{"compound": "NiRh2S4", "space_group": "I41/amd", "system": "As substituting for S, 1 in 16", "method": "PET-OMat-S (machine-learned potential)", "substitutional energy [eV]": 0.56}
{"compound": "Zr2Ni4ZnAl", "space_group": "No. 164", "system": "(10-10) facet, thickness t = 14.1 Å", "method": "r2SCAN", "mean density of states in a window of roughly ±0.2 eV centred on EF [states/eV per atom]": 0.611}